DFT results

Formula  Space group  Theory  Intrinsic spin Hall conductivity calculated with r²SCAN [ħ/e S/cm]  σSH (r2SCAN, spin ∥ spin current) [ħ/e S/cm]
InGeTe  R-3m  r2SCAN, intrinsic part, bands filled at 300 K  28  38
Zr₂HfN₄  Cmcm  r2SCAN, intrinsic part, bands filled at 300 K  3  0